| compound | system | method | remark | result |
|---|---|---|---|---|
| hydroxylated (-111)-oriented monoclinic HfO<sub>2</sub> surface with 2.3 × 10¹⁴ terminal and 2.3 × 10¹⁴ bridging OH per cm² | band of the Hf-O stretch of O bonded to Hf and Mo (mixed with the antisymmetric Hf-O stretch of O bonded to three Hf and Mo; Mo-O stretch of O bonded to three Hf and Mo; one mode per cell) at the reacting site before the step O-MoO2Cl* + H2O → O-MoO2(OH)* + HCl (earlier: MoO2Cl2 binds at O-H and loses Cl as HCl), 1.3 nm² cell | r2SCAN+rVV10 | less sure, as it couples to atoms that were held | proportion of the band due to the named motion 43 % |
| Ga-doped zinc-blende ZnO (8.33% of cation sites) with 4.17% compensating cation vacancies | stress-free, one quasi-random Zn42Ga4O48 cell | r2SCAN meta-GGA | - | a-axis lattice constant 4.549 Å |
| thermal ALD of Ni on Ni(111) from Ni(CH2CHCH2)Cp, then HCOOH | doses: 10 Pa for 2 s then 100 Pa for 10 s, with 5 s purges | a mean-field microkinetic model on rev-vdW-DF2 (worse than guessing on published processes) | this model missed its lab check; may miss an oxide, with no Hubbard U; the model has no sink for the precursor's carbon, so any that stays limits growth; no growth of Ni, with solid C favoured; that may be false, as this functional puts deposition too far uphill | net Ni GPC at 100 °C 0.00 atoms/nm²; net Ni GPC at 200 °C 0.00 atoms/nm²; net Ni GPC at 300 °C 0.0064 atoms/nm² |
| amorphous mixed oxide of indium, gallium and zinc in the atomic proportions 1:4:1 | O vacancy with one H 4.3 Å away (charge 0; as H on metal; the missing O was bonded to 3 Ga; the metals nearest to the vacant site are Ga at 1.7 Å, Zn at 2.0 Å, In at 2.1 Å, Ga at 3.1 Å and Zn at 3.4 Å) | HSE06 hybrid DFT | not checked against measurements; a learned potential made the glass | ΔE vs. the mean of the q+1 and q−1 charge states (state q never stable if ΔE > 0) 1.54 eV |
| pristine Al(111) slab | band of the rock of CH2 bonded to C and Ru (mixed with the rock of CH3 bonded to C; twist of CH2 bonded to C and Ru; the lower in wavenumber of 2 such; one mode per cell) at the reacting site after the step Ru(dmbd)(CO)3 → Ru(dmbd)(CO)2* + CO* (dmbd = 2,3-dimethylbutadiene), 1.1 nm² cell | r2SCAN+rVV10 | the product may have lower forms | proportion of the band due to the named motion 26 % |
| β-Si<sub>3</sub>N<sub>4</sub>(0001) (NH<sub>2</sub>: 6.0/nm², NH: 6.0/nm²) | reaction N-Si(SiCl3)Cl2* + NH2 → N-Si(SiCl3)Cl(NH2)* + Cl (ligand's substitution by a radical; following N-H* + Si2Cl6 → N-Si(SiCl3)Cl2* + HCl; the grafted Si is bonded to one NH of the surface; SiCl3 = trichlorosilyl), 1.50 nm² cell | rev-vdW-DF2//r2SCAN+rVV10 | not checked against measurements; a state is metallic, and so sensitive to the k-mesh; the surface has already gained unpaired spins | energy of adsorption of the unreacted species (exothermic taken as negative) -1.62 eV |
| α-alumina | Zn<sub>Al</sub>-Hf<sub>Al</sub> pair, charge +1, spin 1/2, about C1 symmetry, nucleus: O with 2 Al at 1.86 to 1.88 Å, 1 Hf at 2.09 Å and 1 Zn at 2.12 Å, 3.99 Å from the atom with the most spin | PBEsol on HSE06 geometries | HSE06, which gave the structure, may spread the hole too far | ¹⁷O isotropic hyperfine coupling constant -14.3 MHz; ¹⁷O anisotropic hfi parameter (A∥ − a)/2 -17.7 MHz; ¹⁷O quadrupolar coupling constant C<sub>Q</sub> 2.81 MHz; net unpaired spin inside the atomic Voronoi polyhedron 0.110 electrons |
| AlN (aluminum nitride) | Mg<sub>Al</sub>-Mg<sub>Al</sub> pair, charge +1, spin 3/2, about C1 symmetry, nucleus: N with 2 Al at 1.87 to 1.88 Å and 2 Mg at 2.05 to 2.09 Å, with the most spin | DD-PBE0 on HSE06 geometries | - | isotropic hyperfine parameter A<sub>iso</sub> of ¹⁴N 4.35 MHz; nitrogen-14 anisotropic hyperfine parameter (A∥ − a)/2 10.2 MHz; ¹⁴N nuclear quadrupole coupling constant 5.30 MHz; net unpaired spin inside the atomic Voronoi polyhedron 0.678 electrons |